Calculated properties

## thermal ALD of WSi2 on Si-terminated tetragonal WSi2(112) from WOCl4, then SiH4, doses: 10 Pa for 2 s then 100 Pa for 10 s, with 5 s purges
a mean-field microkinetic model on rev-vdW-DF2 (worse than guessing on published processes) results
remark: this model missed its lab check; some by-products' volatility is assumed; saturation is unsure, as dense layers rebuild the surface; no growth of WSi2, with solid SiO2 favoured; that may be false, as this functional puts deposition too far uphill
net per-cycle Si growth at 100 °C: 0.00 atoms/nm²
net per-cycle W growth at 100 °C: 0.00 atoms/nm²
net per-cycle Si growth at 200 °C: 0.00 atoms/nm²
net per-cycle W growth at 200 °C: 0.00 atoms/nm²
net per-cycle Si growth at 300 °C: 0.00 atoms/nm²
net per-cycle W growth at 300 °C: 0.00 atoms/nm²

## BaTiO₃ perovskite, (001) film clamped to the lattice of SrVO3, space group P4mm, pseudocubic axes a ≤ b, single domain at 0 K and fixed strain
PBEsol results
remark: the same calculation in r2SCAN+rVV10 missed its lab check; the cell is polar, so this may be a frozen ferroelectric's response
effective dielectric constant perpendicular to the film plane over a ±1 MV/cm field range: 18.0
P_ind normal to the film (E = 1 MV/cm, stiffer sense): 1.50 μC/cm2
energy-storage density W at 1 MV/cm normal to the film in the stiffer sense: 0.74 J/cm³

## an isolated pair of neutral Be and In atoms, lowest electronic state found
scalar-relativistic r²SCAN results
energy of the HOMO with the atoms 0.9 Å apart: -5.76 eV
energy of the HOMO with the atoms 1 Å apart: -5.73 eV
energy of the HOMO with the atoms 1.1 Å apart: -5.66 eV
energy of the HOMO with the atoms 1.2 Å apart: -5.55 eV
energy of the HOMO with the atoms 1.3 Å apart: -5.41 eV
energy of the HOMO with the atoms 1.4 Å apart: -5.24 eV

## BiBa₂Sb₂ (Immm), relaxed using the r2SCAN functional, a the shortest axis and c the longest
LAK results
remark: without dispersion, so weakly bound layers or chains may lie too far apart
Sharvin conductance per unit area through the (001) plane: 0.0597 ×10¹⁵ S/m²
Sharvin conductance per unit area through the (100) plane: 0.212 ×10¹⁵ S/m²
Sharvin conductance per unit area through the (010) plane: 0.442 ×10¹⁵ S/m²
Sharvin conductance per unit area through the (110) plane: 0.306 ×10¹⁵ S/m²
Sharvin conductance per unit area through the (101) plane: 0.195 ×10¹⁵ S/m²
Sharvin conductance per unit area through the (011) plane: 0.356 ×10¹⁵ S/m²